Computed values

MgHgCd2S4 in I-42m, (110) surface, ending in Cd2S2 over MgHgS2, from the bulk band edges by r2SCAN+rVV10 → valence band maximum below the vacuum level 6.36 eV
Au1−xAgx (x = 0.746) in Fm-3m, random-alloy phase by r²SCAN → heat of mixing -45.0 meV per atom, alloy interaction parameter -0.238 eV per shared site, volumetric mass density 12.5 g/cm^3, excess volume over the linear Vegard interpolation between end members -0.1 %